DFT results

We ran SevenNet-l3i5 (machine-learned potential) on MoAl2 (Cmmm) and found that its Hill-averaged shear modulus G_H is 42.86 GPa, its aggregate Young's modulus Y (VRH) is 116.6 GPa, its ν_H is 0.360, its polycrystalline longitudinal sound velocity is 6.001 km/s, its v_t (polycrystal) is 2.806 km/s and its Debye temperature from elastic wave velocities is 379.3 K.